DFT results

| Crystal | Space group | System | Theory | Result |
|---|---|---|---|---|
| monoclinic hafnium oxide | - | Nb_Hf center, charge -1, spin 1, about C1 symmetry | PBEsol on HSE06 geometries | total spin-up minus spin-down population of the Hf atoms 0.20 electrons; total spin-up minus spin-down population of the Nb atoms 1.31 electrons; total spin-up minus spin-down population of the O atoms 0.49 electrons |
| ordered Hf0.5Zr0.5O2 | Pc, #7 | N_i center, polar orthorhombic phase, Hf and Zr in alternate (001) planes, charge 0, spin 1/2, about C1 symmetry | DFT-HSE06 | total spin-up minus spin-down population of the Hf atoms 0.01 electrons; total spin-up minus spin-down population of the N atoms 0.70 electrons; total spin-up minus spin-down population of the O atoms 0.30 electrons; total spin-up minus spin-down population of the Zr atoms 0.00 electrons |